tetragonal La₂Ni₄AuSb₃ [P4̄m2], substitutional Hg on the Au site, 1 in 4
functional: r²SCAN
density of states within about 0.4 eV of the Fermi level: 0.544 states/eV per atom

HfNbTi3C5 [R3m], Ta substituting for Ti (site 3 of 3), 1 in 12
functional: r²SCAN
lattice constant a: 3.138 Å
lattice constant c: 38.32 Å
mean distance from the doped site to its 6 nearest neighbours: 2.206 Å
change in volume per atom: 0.458 %